According to r2SCAN+rVV10, Pd2GaSe [P21/m] (no spin) has a volume of 17 Å3/atom. At the r2SCAN meta-GGA level, BaAg2Au4 [I4/mmm, No. 139] shows a bulk elastic modulus of 84 GPa. According to r2SCAN+rVV10, ordered Mg0.25Hg0.25Zn0.5S [I-42m, No. 121] has a D_calc of 4.67 g/cm³, an energy above the convex hull of competing phases of 40 meV/atom and a cohesive energy of 3.20 eV per atom. At the HSE06 hybrid DFT level, Ca3Ga2Ge2SiO12 [I4_1/acd, No. 142] shows a formation enthalpy of -2.5 eV per atom. At the r2SCAN meta-GGA level, MnSc4Se7 [Cm, No. 8] shows an attenuation length at a wavelength of 30.4 nm from time-dependent DFT of 17.0 nm, an attenuation length at a wavelength of 58.4 nm from time-dependent DFT of 22.8 nm, a TD-DFT reflectivity R at λ = 30.4 nm of 0.73 % and a TD-DFT reflectivity R at λ = 58.4 nm of 7 %. According to r2SCAN+U, MnFeGaO4 [Imma] has a modulus of rigidity of 66 GPa and an elastic modulus (E) of 177 GPa. At the r2SCAN meta-GGA level, the (100) surface of Hf2Ni2Si3 [C2/m, No. 12] (spin polarization neglected) shows a work function Φ of 5.0 eV. According to r2SCAN meta-GGA, the (001) surface of Ge2Te3 [C2/m, No. 12] has an E_surf of 0.0 J m-2.